DFT results

HfNbTe4 (P2/m) | PBE | density of states within about 0.2 eV of the Fermi energy: 0.584 states/eV per atom
PdAuIn8 (C222) | vdW-DF-C09 | density of states within about 0.2 eV of the Fermi energy: 0.442 states/eV per atom
1T-palladium ditelluride, at 1.5 gigapascals | PBEsol+SOC | density of states within about 0.2 eV of the Fermi energy: 0.503 states/eV per atom | average band velocity magnitude at E_F: 6.158 10⁵ m/s
TaMoS3Se (P3m1), under biaxial strain of +3% in the (0001) plane | PBE+D3(BJ) | density of states within about 0.2 eV of the Fermi energy: 0.431 states/eV per atom | ΔE vs. the undeformed cell: 24.50 meV atom⁻¹ | mean in-plane stress (negative in compression): 6.887 GPa
AgNiAsBr (R3m) | PBE | density of states within about 0.2 eV of the Fermi energy: 0.666 states/eV per atom | average band velocity magnitude at E_F: 3.239 10⁵ m/s
VTiO3 (Pm-3m), at 4 GPa | SCAN | density of states within about 0.2 eV of the Fermi energy: 0.621 states/eV per atom | spin polarization near E_F: 99.88 % | largest atomic spin magnetic moment: 2.646 μ_B
ZrTaN2 (P-6m2), lattice parameters set to ZrMoN2 values | WC | density of states within about 0.2 eV of the Fermi energy: 0.432 states/eV per atom | average band velocity magnitude at E_F: 6.359 10⁵ m/s
PbPtS4 (P-3m1) | optB88-vdW | density of states within about 0.2 eV of the Fermi energy: 0.136 states/eV per atom | Hill shear modulus: 22.19 GPa | aggregate Young's modulus Y (VRH): 57.24 GPa | elastic stiffness constant C11: 142.2 GPa | elastic stiffness constant C12: 46.16 GPa | elastic stiffness constant C13: 27.04 GPa
fcc lanthanum | RPBE | density of states within about 0.2 eV of the Fermi energy: 1.622 states/eV per atom | average band velocity magnitude at E_F: 4.925 10⁵ m/s
TaSi4C3Ge2 (P3m1), at 2 gigapascals | LDA | density of states within about 0.2 eV of the Fermi energy: 0.295 states/eV per atom
Ni4SiGe3 (Pm), under biaxial strain of -0.8% in the (100) plane | LDA | density of states within about 0.2 eV of the Fermi energy: 0.284 states/eV per atom | ΔE vs. the undeformed cell: 0.810 meV atom⁻¹ | mean in-plane stress (negative in compression): -1.379 GPa
CSi7 (Cm), (001) biaxial strain, ε_∥ = +1.5%, ε_⊥ = 0 | PBE | density of states within about 0.2 eV of the Fermi energy: 0.043 states/eV per atom
Ba2TiRuO6 (Amm2), under biaxial strain of +1.5% in the (001) plane | r2SCAN (remark: doubtful) | density of states within about 0.2 eV of the Fermi energy: 0.141 states/eV per atom | largest atomic spin magnetic moment: 1.405 μ_B
L11 NiCu (R-3m) | WC | density of states within about 0.2 eV of the Fermi energy: 0.860 states/eV per atom | average band velocity magnitude at E_F: 3.486 10⁵ m/s
AlB3As4 (Imm2) | PBE+D3(BJ) (remark: doubtful) | density of states within about 0.2 eV of the Fermi energy: 0.065 states/eV per atom
TaNb2VN4 (R3m), at 3 gigapascals | PBE | density of states within about 0.2 eV of the Fermi energy: 0.601 states/eV per atom
WMo2 (Fmmm), +1.5% biaxial strain in the (001) plane | PW91 | density of states within about 0.2 eV of the Fermi energy: 0.568 states/eV per atom | average band velocity magnitude at E_F: 7.334 10⁵ m/s
ScVC2 (R-3m), under biaxial strain of +0.75% in the (0001) plane | PBEsol | density of states within about 0.2 eV of the Fermi energy: 0.225 states/eV per atom | average band velocity magnitude at E_F: 3.934 10⁵ m/s
orthorhombic osmium diboride (Pmmn), at 12 gigapascals | SCAN | density of states within about 0.2 eV of the Fermi energy: 0.178 states/eV per atom
NaCuF2 (P4/mmm) | PBE (remark: doubtful) | density of states within about 0.2 eV of the Fermi energy: 0.226 states/eV per atom
LaPd2Si (R-3m) | SCAN | density of states within about 0.2 eV of the Fermi energy: 0.469 states/eV per atom | average band velocity magnitude at E_F: 6.194 10⁵ m/s
Ni3In2Bi2 (C2/m) | PBE | density of states within about 0.2 eV of the Fermi energy: 0.496 states/eV per atom
C15 YIr2 (Fd-3m), under biaxial strain of -1% in the (001) plane | PBE | density of states within about 0.2 eV of the Fermi energy: 0.601 states/eV per atom
Ag4NCl (P-6m2) | LDA | density of states within about 0.2 eV of the Fermi energy: 0.237 states/eV per atom